Formula & Symmetry & System & Method & Remark & Result \\
\hline
Pd6TaHf & P6_3/mmc & neutral antisite palladium on the tantalum sublattice (PdTa), 48 atoms per supercell & r2SCAN+D3(BJ)-ATM & - & density of states within about 0.4 eV of the Fermi level 0.261 states/eV per atom \\
Hf2Y4As5P & Cm & - & BEEF-vdW & - & density of states within about 0.4 eV of the Fermi level 0.288 states/eV per atom; energy of mixing from Y2HfP3 and Y2HfAs3 in the P-3m1 structure -0.003 meV/atom \\
MgIrCu2 & P4/mmm & - & MS1 & - & density of states within about 0.4 eV of the Fermi level 0.488 states/eV per atom \\
GaV3N & Cmcm & neutral gallium vacancy defect (Va_Ga), 30 atoms per supercell & SOGGA & - & density of states within about 0.4 eV of the Fermi level 0.828 states/eV per atom \\
Pd4Au3In2 & C2/m & - & r2SCAN meta-GGA & - & density of states within about 0.4 eV of the Fermi level 0.315 states/eV per atom; shear modulus (Hill average) 34.77 GPa; Young's modulus (Hill average) 96.87 GPa; Poisson's ratio (Hill average) 0.393; longitudinal speed of sound in a polycrystal 3.799 km/s; transverse speed of sound in a polycrystal 1.595 km/s \\
TiNb2Al2 & P4/mbm & Hf substituting for Ti, 1 in 6 & HSE06 hybrid DFT & - & density of states within about 0.4 eV of the Fermi level 0.512 states/eV per atom \\
TaS2 & R-3m & zinc-on-tantalum substitution (ZnTa), 12.5% Zn-doped & r2SCAN-L & doubtful & density of states within about 0.4 eV of the Fermi level 0.370 states/eV per atom \\
MnPdNi4 & F-43m & neutral Pd vacancy, 24-atom cell & DFT (PBEsol) & - & density of states within about 0.4 eV of the Fermi level 1.441 states/eV per atom; spin polarisation near the Fermi level -19.41 %; net spin moment of the cell 20.95 μB; largest spin moment on one atom 3.757 μB \\
Ga2InCa5 & Fmmm & neutral antisite calcium on the indium sublattice (CaIn), 32 atoms per supercell & HSE06 hybrid DFT & - & density of states within about 0.4 eV of the Fermi level 0.621 states/eV per atom \\
Nb6WRh & Pm-3 & Mo substituting for W, 1 in 4 & HISS & - & density of states within about 0.4 eV of the Fermi level 0.682 states/eV per atom \\
Rh2Ti2La & I4/mmm & neutral titanium vacancy defect (VTi), 25 atoms per supercell & DFT (PBEsol) & - & density of states within about 0.4 eV of the Fermi level 0.948 states/eV per atom \\
Co7B3 & P63mc & Mn substituting for Co (site 1 of 3), 1 in 28 & r2SCAN+rVV10 & - & density of states within about 0.4 eV of the Fermi level 0.635 states/eV per atom; spin polarisation near the Fermi level -51.20 %; net spin moment of the cell 39.3 μB; largest spin moment on one atom 2.905 μB \\